Within RPBE, a rhenium substitutional (ReCo) in face-centered cubic Co (remark: this method missed its lab check) is found to have a one third of the trace of the isotropic elastic dipole tensor, Tr(P)/3 (positive if the defect expands the lattice) of 4.7 eV.